{"compound": "Ir1 Pt1(0 1 0) surface", "space_group": "Pmmn", "system": "thickness t = 11.6 Å", "method": "DFT-r2SCAN", "remark": "doubtful: it includes the strain energy of another functional's geometry", "surface energy [J/m²]": 2.60}
{"compound": "As1 Si1 Ta1(1 0 0) surface", "space_group": "P4/nmm", "system": "thickness t = 5.3 Å", "method": "DFT (LDA)", "remark": "doubtful: it includes the strain energy of another functional's geometry", "surface energy [J/m²]": 2.32}
{"compound": "AgAl3", "space_group": "R-3m", "system": "(010) surface, 5.8 Å film", "method": "DFT-PBEsol", "surface energy [J/m²]": 1.06}
{"compound": "Al1 Co1 Mn1 Si1(1 1 0) surface", "space_group": "F4̄3m", "system": "thickness t = 5.9 Å", "method": "DFT-PBE", "remark": "doubtful: it includes the strain energy of another functional's geometry", "surface energy [J/m²]": 1.98}
{"compound": "Ni2 S2 Tl1(1 0 1) surface", "space_group": "I4/mmm", "system": "thickness t = 10.7 Å", "method": "PET-MAD-S 1.6 (machine-learned potential)", "surface energy [J/m²]": 0.44}
{"compound": "gamma-TiCu(1 0 0) surface", "system": "thickness t = 7.7 Å", "method": "WC", "remark": "doubtful: it includes the strain energy of another functional's geometry", "surface energy [J/m²]": 2.29}
{"compound": "CdHg2Te3", "space_group": "Imm2", "system": "(010) surface, 13.8 Å film", "method": "PET-OMat-S+D3(BJ) (machine-learned potential)", "surface energy [J/m²]": 0.26}
{"compound": "Pt1 Si2 Ti1(1 0 0) surface", "space_group": "Pmn2₁", "system": "thickness t = 6.1 Å", "method": "DFT-PBE", "surface energy [J/m²]": 1.08}
{"compound": "Co1 Si4 Ti1(0 1 0) surface", "space_group": "Amm2", "system": "thickness t = 5.2 Å", "method": "DFT-PBEsol", "remark": "doubtful: the cell's symmetry or starting geometry may have kept it from a lower structure", "surface energy [J/m²]": 1.58}
{"compound": "O5 Ta2(0 1 0) surface", "space_group": "Pmmn", "system": "thickness t = 6.6 Å", "method": "PET-OMAD-S (machine-learned potential)", "remark": "doubtful", "surface energy [J/m²]": 0.78}
{"compound": "Nb1 P3 Ta2(101̄0) surface", "space_group": "P6̄2m", "system": "thickness t = 9.9 Å", "method": "DFT-PBEsol", "surface energy [J/m²]": 2.83}
{"compound": "PbSn4Se5", "space_group": "I4/mmm", "system": "(100) surface, 6.5 Å film", "method": "DFT-PBE", "surface energy [J/m²]": 0.43}
{"compound": "Ga2 P1 Sb1(112̄0) surface", "space_group": "P3m1", "system": "thickness t = 6.1 Å", "method": "DFT (LDA)", "surface energy [J/m²]": 0.62}
{"compound": "B4 V3(1 0 0) surface", "space_group": "Immm", "system": "thickness t = 4.4 Å", "method": "DFT-r2SCAN", "remark": "doubtful: it includes the strain energy of another functional's geometry", "surface energy [J/m²]": 3.96}
{"compound": "C1 Cd1 S1 Si1(112̄0) surface", "space_group": "P3m1", "system": "thickness t = 6.7 Å", "method": "DFT-PBEsol", "surface energy [J/m²]": 0.57}
{"compound": "Ag3 Hg1(1 1 1) surface", "space_group": "Pm3̄m", "system": "thickness t = 4.7 Å", "method": "DFT (LDA)", "surface energy [J/m²]": 0.94}
{"compound": "B1 Nb2 P1(112̄0) surface", "space_group": "P6₃/mmc", "system": "thickness t = 6.7 Å", "method": "DFT-PBE", "surface energy [J/m²]": 2.83}
{"compound": "B2 RhAl(1 1 0) surface", "system": "thickness t = 12.7 Å", "method": "WC", "remark": "doubtful: it includes the strain energy of another functional's geometry", "surface energy [J/m²]": 2.03}
{"compound": "ferruccite (NaBF₄)", "space_group": "Cmcm", "system": "(0 0 1) face, thickness t = 6.9 Å", "method": "DFT-r2SCAN", "surface energy [J/m²]": 0.19}
{"compound": "Ir1 Ni3(112̄0) surface", "space_group": "R3̄m", "system": "thickness t = 7.8 Å", "method": "DFT-PBE", "surface energy [J/m²]": 2.28}
{"compound": "Au1 In4(1 0 0) surface", "space_group": "C2/m", "system": "thickness t = 6.1 Å", "method": "PET-OMat-S (machine-learned potential)", "surface energy [J/m²]": 0.35}
{"compound": "Al2 As4 Ga3 Sb1(0 1 0) surface", "space_group": "Imm2", "system": "thickness t = 6.2 Å", "method": "PET-OMAD-S (machine-learned potential)", "surface energy [J/m²]": 0.67}
{"compound": "Mg1 O1(0 0 1) surface", "system": "thickness t = 12.6 Å", "method": "r²SCAN+rVV10", "surface energy [J/m²]": 1.26, "lab value": "surface energy 1.2 J/m² ((001) face, extrapolated to 0 K)"}
{"compound": "N1 Ta2(101̄0) surface", "space_group": "P3̄m1", "system": "thickness t = 8.1 Å", "method": "PET-OMat-S (machine-learned potential)", "surface energy [J/m²]": 2.68}